formula; space group; case; functional; remark; result
diamond cubic Si; -; (Nᵢ–As_Si) defect complex, overall spin moment 0 μB when the defect charge is +2, 1 μB when it is +1; HSE; "one charge is never the lowest (negative U); the pair isn't bound at some charges; such energies were too low in their lab check"; "vertical emission energy for radiative electron capture at charge state +2 0.82 eV; vertical optical ionization energy, electron to the conduction band, initial charge state +1 1.07 eV; E_em for hole capture at q = +1 (vertical, if radiative) 0.08 eV; optical ionization energy (vertical) for hole detrapping from charge +2 0.33 eV"
monoclinic HfO2; P21/c; vacancy of O next to interstitial H, on the O site with 3 Hf neighbours at a mean 2.08 Å, net spin 0 μB at charge +3 and 1 μB at charge +2; HISS; "one charge is never the lowest (negative U); the pair isn't bound at some charges; such values missed their lab check"; "vertical emission energy for radiative electron capture at charge state +3 1.09 eV; vertical optical ionization energy, electron to the conduction band, initial charge state +2 3.79 eV"
β-Ga₂O₃; No. 12; (V_O–Ti_Ga) defect complex, mean bond lengths 2.00 Å to the 6 O neighbours of the Ga site and 2.01 Å to the 4 Ga neighbours of the O site, net magnetization 0 μB at charge +3 and 1 μB at charge +2; HSE; "one charge is never the lowest (negative U); the pair isn't bound at some charges; the host also self-traps holes; such energies were too low in their lab check"; "E_em for hole capture at q = +2 (vertical, if radiative) 1.79 eV; optical ionization energy (vertical) for hole detrapping from charge +3 3.96 eV"
rutile GeO₂; No. 136; point defect Co_Ge, overall spin moment 1 μB when the defect charge is 0, 0 μB when it is -1; HSE; such energies were too low in their lab check; "vertical emission energy for radiative electron capture at charge state 0 1.89 eV; vertical optical ionization energy, electron to the conduction band, initial charge state -1 3.32 eV; E_em for hole capture at q = -1 (vertical, if radiative) 0.45 eV; optical ionization energy (vertical) for hole detrapping from charge 0 1.88 eV"